First-principles data

At the DFT-PBEsol level, CaTaBiO6 (F-43m, #216) (remark: doubtful) shows a directionally averaged hole effective mass (harmonic mean) of 1.463 m_0.
According to DFT (LDA), SnZr2O6 (C2, #5) (remark: doubtful) has a directionally averaged hole effective mass (harmonic mean) of 4.667 m_0.
According to r2SCAN+rVV10, MoSeTe (R3m, #160) has a directionally averaged hole effective mass (harmonic mean) of 1.075 m_0.
At the RPBE level, stishovite (SiO2) (P42/mnm) shows a directionally averaged hole effective mass (harmonic mean) of 1.323 m_0.
At the RPBE level, ordered Ge0.25Si0.75O2 (P3, #143) shows a directionally averaged hole effective mass (harmonic mean) of 1.886 m_0.
At the GLLB-SC level, water (H2O) (P42nm, #102) (uniaxially strained by +1.2% along [001]) (remark: doubtful) shows a directionally averaged hole effective mass (harmonic mean) of 3.172 m_0.
According to rev-vdW-DF2, Ga2B2N3As (Pmm2) (at 6 GPa) (remark: doubtful) has a directionally averaged hole effective mass (harmonic mean) of 1.108 m_0.
At the r2SCAN+rVV10 level, Ge2Ga2O5 (P-3m1, #164) shows a directionally averaged hole effective mass (harmonic mean) of 1.144 m_0.
According to DFT (LDA), ordered In1.5Al0.5O3 (R3, #146) (remark: doubtful) has a directionally averaged hole effective mass (harmonic mean) of 2.658 m_0.
At the r2SCAN+D4 level, silver bifluoride (AgHF2) (R-3m, #166) (remark: doubtful) shows a directionally averaged hole effective mass (harmonic mean) of 6.364 m_0.
According to optB88-vdW, Zn7S4Se3 (R3m, #160) has a directionally averaged hole effective mass (harmonic mean) of 0.367 m_0, a Voigt–Reuss–Hill shear modulus of 27.91 GPa, a Hill-averaged Young's modulus of 73.34 GPa, an elastic stiffness constant C11 of 106.8 GPa and an elastic stiffness constant C12 of 45.89 GPa.
At the rSCAN level, hexagonal La2O2S (P-3m1) (+2.4% biaxial strain in the (10-10) plane, other dimensions held) shows a directionally averaged hole effective mass (harmonic mean) of 1.320 m_0.
At the rSCAN level, ordered K1.5Na0.5SO4 (P-3m1, #164) (ε_biax = +2.4% in the (10-10) plane) (remark: doubtful) shows a directionally averaged hole effective mass (harmonic mean) of 4.465 m_0.
At the DFT-PBEsol level, ordered In0.75Al0.25N (Cm, #8) shows a directionally averaged hole effective mass (harmonic mean) of 0.175 m_0.
According to DFT-PBE, MgZnGa4O8 (F-43m) has a directionally averaged hole effective mass (harmonic mean) of 2.529 m_0.
At the DFT-PBE level, Bi3V3N8 (Pm, #6) (uniaxial strain ∥ [100]: +2.4%, transverse dimensions constant) shows a directionally averaged hole effective mass (harmonic mean) of 0.739 m_0, an E(ε) − E(0) of 1.406 meV atom⁻¹ and a uniaxial normal stress (compression negative) of 1.275 GPa.